Calculated properties

| compound | symmetry | functional | result |
|---|---|---|---|
| C9H13FN6O3 | P-1, triclinic | r2SCAN+rVV10 | elastic constant (C11) 29.9 GPa; elastic constant (C12) 17.6 GPa; elastic constant (C13) 9.4 GPa; elastic constant (C22) 22.9 GPa; elastic constant (C23) 18.1 GPa; elastic constant (C33) 47.9 GPa |
| NbRhP2 | Pnma, orthorhombic | r2SCAN | resistivity times mean free path along worst axis 28.7 ×10⁻¹⁶ Ω m² |